Computed values

Q: What does rev-vdW-DF2 give for Cu(acac)2 adsorbed on Al-terminated θ-CuAl2(001) precovered with 1.6 CH3CH(CH2)CH3 per nm² (1.83 nm² cell, acac: acetylacetonate) (remark: this method missed its lab check on clean surfaces; a bond is so stretched that an adsorbate may be little more than its pieces; the layer rearranges into a lower form than its reference; a pose with a barely broken bond is lower; an adsorbed state may be short-lived; it may split as it lands; it binds differently on the clean surface)?
A: The adsorption energy difference from the bare surface (positive if weaker) is 0.00 eV.

Task: estimate the r2SCAN+rVV10//rev-vdW-DF2 result for RuCp2 adsorbed on Ru(0001) precovered with 1.9 (Cp) per nm² (1.59 nm² cell) (remark: the same calculation in rev-vdW-DF2 missed its lab check on clean surfaces; it binds differently on the clean surface).
Answer: adsorption energy difference from the bare surface (positive if weaker) 0.70 eV